First-principles data

crystal; space group; case; method; remark; result
second transition state in the aqueous cleavage of the Si-Si bond of SiF3-Si(SiH3)2GeH3 (a cluster model of SiGe) by HF2⁻; -; "3 further explicit waters, etchant at 1 mol/L, associative path; at this point: Si-F forms and H transfer"; ωB97M-V/SMD//B3LYP-D4; -; "Si(central)–Si(leaving) Wiberg index 0.82; IAO charge on the central Si atom 1.72 e; partial charge on the leaving silicon from intrinsic atomic orbital analysis -0.20 e; bond order (Wiberg) of the nascent Si–F bond 0.14"
reaction Ru(Me-amd)2(CO)2* + H* → Ru(Me-amd)(CO)2* + HMe-amd* on Al/Ru-terminated RuAl(110); -; HMe-amd: N,N'-dimethylacetamidine, Me-amd: N,N'-dimethylacetamidinate; optB88-vdW//rev-vdW-DF2; this method puts whole depositions too far uphill; ΔEr (each adsorbed species calculated separately) -0.33 eV
amorphous indium gallium oxide with an atomic In:Ga ratio of 1:1; -; "O atom (bonded to 2 In and 1 Ga; 3.31 Å from the defect) at an O vacancy holding one H (charge +1; as H on metal; the missing O was bonded to 1 In and 2 Ga; nearest metals Ga at 1.9 Å, In at 2.2 Å, Ga at 2.4 Å, Ga at 2.9 Å and Ga at 3.5 Å)"; LAK on r2SCAN geometries; "such values missed their lab check; a learned potential made the glass"; ¹⁷O quadrupole coupling constant (C_Q) 4.25 MHz
GaN(10-10), with one NH2 on each top Ga and one H on each top N; -; "reaction N-GaMe2* + N2H4 → N-GaMe(NHNH2)* + CH4 (co-reactant's ligand exchange; following N-H* + GaMe3 → N-GaMe2* + CH4; the grafted Ga is bonded to one N and one NH2 of the surface), 0.99 nm² cell"; r2SCAN+rVV10; -; "product bond length r(Ga–N) for the newly formed bond 1.91 angstrom; product bond length r(H–N) for the newly formed bond 1.03 angstrom"
hexagonal La2O3; No. 164; (Hf_La + H_i) complex, charge -1, spin 1/2, about Cs symmetry, nucleus: O with 4 La at 2.32 to 2.41 Å, 2.41 Å from the atom with the most spin, mean of 2 alike; DD-PBE0 on HSE06 geometries; "a lower, rearranged state exists; the cell is far too small for this state"; "a_iso(¹⁷O) -2.56 MHz; anisotropic ¹⁷O hyperfine coupling constant b (A∥ = a + 2b) -4.27 MHz; CQ(¹⁷O) 0.98 MHz; local spin population from Voronoi analysis 0.080 electrons"
GeH2(SiH3)-H + CH3CO3H + HF in water, oxidation at the Ge-H bond (cluster model of SiGe); -; 3 extra explicit H2O, preassociated etchant at 1 mol/L, concerted oxidation; ωB97M-V/C-PCM//B3LYP-D4; "this method missed its lab check; B3LYP-D4 and ωB97M-V disagree, so the saddle may be misplaced; probably too high, as this functional overestimates saddles with a long O-O bond; ωB97M-V's barriers for Ge and SiGe are far above those from measured etch rates"; "Gibbs free energy barrier at 25 °C (largest rise from the reactants or any preceding minimum) 136.1 kJ mol⁻¹; log10 of the reaction rate per bond in 1/s from the Eyring equation at 25 °C with the preassociated etchant complex at 1 M -11.0"
Ru; No. 194; (0001) cleavage through a layer of substitutional Sn on Ru sites, Γ_Sn = 3.95 nm⁻² (1 per 4 primitive 2D cells), cell charge q = 0, cleaved between atomic planes spaced by 2.13 Å; DFT (r2SCAN); r2SCAN probably overstates the clean faces' magnetism; "cleavage stress σ at an opening of 0.25 Å (unrelaxed) 27.4 GPa; cleavage stress σ at an opening of 0.45 Å (unrelaxed) 32.8 GPa; cleavage stress σ at an opening of 0.49 Å (unrelaxed) 33.0 GPa; cleavage stress σ at an opening of 0.65 Å (unrelaxed) 31.7 GPa; cleavage stress σ at an opening of 0.9 Å (unrelaxed) 27.3 GPa; cleavage stress σ at an opening of 1.4 Å (unrelaxed) 16.4 GPa"
gaseous Cu(thd)2⁺; -; triplet, cation of: bis(2,2,6,6-tetramethyl-3,5-heptanedionato)copper; r2SCAN-D4//ωB97X-D3(BJ); "the singlet is spin-contaminated, so the true gap is probably about twice this; a ground state's spin is unsure"; electronic energy difference (singlet minus triplet) 0.00 eV